Computed values

We ran DFT-LDA on SnS2 (space group Fd-3m) and found that its atomic volume is 22.3 Å^3/atom.
We ran PBE0 on potassium silver carbide (KAgC2) (space group P4/mmm) and found that its calculated VBM–CBM gap is 4.13 eV.
When AgHg2AlSe2S2 (space group Cm) is calculated with HISS (remark: doubtful), the hole effective mass mh* harmonically averaged over directions is 0.483 m_0.
We ran DFT (PBEsol) on yttrium niobium sulfide (YNbS4) (space group P2/c) and found that its atomic volume is 21.0 Å^3/atom.
When Al4P3Sb (space group Amm2) (+1% uniaxial strain along [100]) is calculated with r2SCAN meta-GGA, the calculated min. direct gap is 0.885 eV.
When iodyl fluoride (IO2F) (space group Cc) (biaxially strained by +2% in the (010) plane) is calculated with rVV10, the lowest Γ-point phonon frequency excluding acoustic modes (imaginary reported as negative) is 80.76 cm-1.
We ran TM on hafnium germanide (HfGe) (space group Cmcm) and found that its density of electronic states g(E) within roughly 0.2 eV on either side of the Fermi level is 0.312 states/eV per atom.
We ran r2SCAN meta-GGA on AlB4N5 (space group Imm2) (biaxially strained by -1% in the (001) plane) and found that its distance from B to its farthest first-shell neighbor is 1.618 Å and its relative change in the (001) interplanar spacing is 0.617 %.